Computed values

crystal	space group	method	energy of formation [eV/atom]	lab value
CdAgCsSe2	Cmme	r²SCAN+rVV10	-0.8	-
O1-CoO2	P-3m1	r²SCAN	-1.0	-
FeI3	P63/mcm	r²SCAN+rVV10	-0.3	-
LiNaCs3F5	Cm	r²SCAN0	-2.9	-
La2VMoO6	P21/c	r²SCAN+U+rVV10	-3.1	-
ReCr3B2	Pma2	r²SCAN	-0.2	-
Th2GeH3	P-3m1	r²SCAN	-0.6	-
NaTl3VCl6	R-3m	r²SCAN+U	-1.4	-
KICl2	P4/mmm	r²SCAN	-1.2	-
VMgS2	R-3m	HSE06	-1.6	-
Cr2MnO6	P21	r²SCAN+U	-2.0	-
MnI2	Pnnm	r²SCAN+U+rVV10	-0.8	MnI2 (P-3m1): formation enthalpy = -59.3 kcal/mol (298 K)
Bi2Y6Se5S7	Pm	r²SCAN+D4	-1.8	-
AuLi5O4	Fddd	r²SCAN	-1.7	-
CrCoAg2O4	P-3m1	r²SCAN	-1.3	-
VPuH9	P-6m2	r²SCAN	-0.1	-
VSeS	P21/m	r²SCAN	-0.9	-
RhZrAs	F-43m	r²SCAN	-1.2	-
AlNiFe2	P42/mmc	r²SCAN	-0.3	-
GdCoO3	Pnma	PBE	-2.2	-
NbAlB	Cmcm	PBE	-0.5	-
ilmenite-type VCuO3	R-3	r²SCAN+rVV10	-2.0	-
Gd8Fe8Br3	P3m1	r²SCAN+rVV10	-0.4	-
S2N2	P21/c	r²SCAN+D4	0.7	formation enthalpy = 460 kJ/mol for S4N4, or 0.596 eV/atom (monoclinic, 298 K)
LaSeI	R-3m	HSEsol	-2.0	-
PdBeF6	P-1	r²SCAN+rVV10	-2.2	-
FeWN2	P63/mmc	PBE	-0.2	-
W3NiB3H	Cmcm	r²SCAN	-0.2	-
FeBr3	P63/mcm	r²SCAN+rVV10	-0.6	FeBr3 (R-3): formation enthalpy = -268.2 kJ/mol, or -0.6949 eV/atom (298 K)
RhOs2Pa3P3	P3m1	r²SCAN	-1.1	-
HfPbF6	Fm-3m	r²SCAN	-3.5	-
Mo2FeMgO8	P2/c	r²SCAN+U	-2.1	-